Simulation summary

HSE06 run on AlB3P4 (P-43m), +1.5% uniaxial deformation along [111] finished: calculated Eg = 1.5 eV